Al2SnSe (space group I-42d, #122); HSE03; average electron effective mass: 0.10 m_0
YPt2Al (space group R-3m, #166), (11-20) facet, 8.7 Å thick; MS-PBEl; theoretical Eg: 0.00 eV
Sr4In2Ga (space group R-3m, #166), (10-11) facet, 4.8 Å thick; hybrid DFT (HSE06); E_vac − EF: 2.41 eV
Mg2AgGaSe4 (space group I-42m, #121); hybrid DFT (HSE06); theoretical smallest valence-to-conduction band gap at the same k-point: 2.474 eV; harmonic average of the effective mass of holes over crystal directions: 0.584 m_0
Cs2AgCuCl6 (space group I4/mmm, #139); DFT (r2SCAN); theoretical Eg: 0.00 eV
IrZnIn2 (space group P63/mmc), neutral Ne interstitial, 32-atom cell, from the pure elements; DFT-PBEsol; formation energy: 2.44 eV
CaH2F4 (space group Fddd), (010) surface, 7.5 Å film; hybrid DFT (HSE06); theoretical smallest valence-to-conduction band gap at the same k-point: 9.054 eV
Ti3Ta2Al2C3 (space group R-3m, #166), neutral Al_Ti center (6-fold site), 40-atom supercell, referenced to the pure elements; DFT (r2SCAN); formation energy: 2.88 eV
L12 TiIr3, Ni_Ir center, 1 out of 24; hybrid DFT (HSE06); density of states N(E) averaged over approximately EF ± 0.4 eV: 0.505 states/eV per atom
LiBaAlF6 (space group P312, #149); DFT (r2SCAN); cell parameter a: 5.120 Å; unit cell dimension c: 5.497 Å; volumetric mass density: 3.795 g/cm^3; mean nearest-neighbour distance: 1.923 Å; shortest interatomic distance d_min: 1.814 Å
BiMnO3 (space group Pnma), (100) surface, 8.4 Å film; DFT (r2SCAN); max. atomic spin moment ms: 3.489 μB
NbSi (space group P2_13, #198), (001) facet, 7.5 Å thick; WC (remark: doubtful: it includes the strain energy of another functional's geometry); γ_surf: 2.09 J m⁻²
Hf3Ta2S2Se8 (space group Cm, #8), neutral V_Hf center (site 3 of 3), 30-atom supercell, referenced to the pure elements; PET-MAD-S 1.6 (machine-learned potential) (remark: doubtful: it includes the strain energy of another functional's geometry); formation energy: 5.64 eV
AuAlS2 (space group C2/c), (001) surface, 5.8 Å film; DFT (r2SCAN); γ_surf: 0.30 J m⁻²
YHOS (space group P2_1/m, #11); r2SCAN+D3(BJ)-ATM; average volume per atom: 15.3 Å³/atom
TaNbMo12 (space group R-3, #148); PET-OMat-S (machine-learned potential); Debye temperature derived from elastic moduli: 410.5 K
In6PAs5 (space group R3, #146); GFN1-xTB (tight binding); average volume per atom: 27.8 Å³/atom
Ce3In2 (space group Immm); PET-OMat-S (machine-learned potential) (remark: doubtful: it relaxed to a cell whose proportions differ from the given one's by over 8%); Γ-point frequency of the computational cell's topmost phonon branch: 154.0 cm-1
In7P3As4 (space group Imm2, #44), neutral As_In center (site 2 of 4), periodic cell with 28 atoms; hybrid DFT (HSE06); theoretical maximum gap around the Fermi energy: 0.406 eV; theoretical HOMO-LUMO gap: 0.406 eV
HgZn3SeTe3 (space group Amm2, #38), neutral V_Te center (next to 1 Hg and 3 Zn), 32-atom supercell, referenced to the pure elements; PET-MAD-S 1.6 (machine-learned potential); formation energy: 1.88 eV
Ba2CaCu2ZnO6 (space group P4/mmm, #123), neutral V_O center (5-fold site), 48-atom supercell, referenced to the pure elements; DFT (r2SCAN); formation energy: 3.66 eV
CoCu2Al4 (space group C2/m); EAM (force field) (remark: doubtful: it relaxed to a cell whose proportions differ from the given one's by over 8%; without LO-TO splitting); maximum zone-center phonon frequency (no LO-TO splitting): 305 cm-1
Hf4Ti8BiSb3 (space group Cm); DFT (r2SCAN); mean nearest-neighbour (NN) distance of antimony for a coordination number of 9: 2.906 Å; mean nearest-neighbour (NN) distance of bismuth for a coordination number of 9: 2.934 Å
Mn2HfSnO6 (space group R3, #146); rev-vdW-DF2+U; max. atomic spin moment ms: 4.625 μB
Ca2FeO3Br (space group P4/nmm, #129), two-dimensional (2D) nanosheet, N = 2 layers; HSE06+D3(BJ) (remark: not the ground state; doubtful); theoretical Eg: 1.21 eV
Ta2VO6 (space group C2/m, #12); DFT-PBEsol; net spin moment: 0.33 Bohr magnetons per atom
CoAu2AgIn (space group P3m1, #156), (11-20) facet, 6.5 Å thick; PET-OMat-S (machine-learned potential) (remark: doubtful: the cells may differ in a second way, such as a distortion that only some of them made, so their differences needn't come from the stated change); γ_surf: 0.79 J m⁻²
Sc4TiN5 (space group I4/mmm), (110) surface, 6.6 Å film; HSEsol; density of states N(E) averaged over approximately EF ± 0.2 eV: 0.123 states/eV per atom
HfPtPd2 (space group Cmcm); DFT-PBEsol; Debye temperature derived from elastic moduli: 319.6 K
Ti3In2, (10-11)-oriented slab, roughly 8 Å in thickness, a {411} face of the cubic parent, outermost indium substituted with thallium; DFT (r2SCAN); theoretical Eg: 0.00 eV
Ni2AgSn4 (space group C2/m, #12); HISS; theoretical Eg: 0.00 eV
SrCaNCl (space group R3m), (11-20) surface, 7.5 Å film; SCAN+rVV10 (remark: doubtful: it includes the strain energy of another functional's geometry); γ_surf: 0.99 J m⁻²